Calculations on YAlSn (P-6m2) with PBEsol yield a DOS within ~0.2 eV of E_F of 0.195 states/eV per atom, an average electron speed at the Fermi level of 4.511 10⁵ m/s, a Hill-averaged shear modulus G_H of 38.16 GPa, a Young's modulus (Voigt–Reuss–Hill average) of 97.03 GPa, an elastic constant C11 of 130.5 GPa and an elastic constant C12 of 72.96 GPa.

With PBEsol, we obtain for TiHfSb (I4/mmm) (in the unit cell of TiTaSb) a lowest zone-centre optic mode frequency (negative when imaginary) of 86.03 cm-1.

Calculations on TaRu3Al2 (P4/mmm) (in the unit cell of TaRu3In2) with MS-B86bl yield a DOS within ~0.2 eV of E_F of 0.417 states/eV per atom.

With MACE-MPA-0 (machine-learned potential), we obtain for NaBaLaI6 (P3) an elastic constant C44 of 14.86 GPa, a Poisson's ratio (Voigt–Reuss–Hill average) of 0.300, a longitudinal wave velocity of the polycrystalline aggregate of 2.619 km s⁻¹, a transverse acoustic velocity v_T in polycrystalline form of 1.399 km s⁻¹ and a θ_D^el of 137.2 K.

With HSE06, we obtain for MnGaGe (P4/nmm) a lowest zone-centre optic mode frequency (negative when imaginary) of 81.54 cm-1.

Calculations on Mg2ZnS3 (P63/mcm) with r2SCAN yield an atomic volume of 18.7 Å3/atom.

With r2SCAN+SOC, we obtain for Sc3C2 (P-3m1) a calculated band-gap energy of 0.00 eV.

Calculations on SbTe5 (P2/m) (biaxially strained by +3% in the (001) plane, cell otherwise fixed) with HSE06 (remark: without LO-TO splitting) yield a highest Γ-point phonon frequency of 158 cm-1.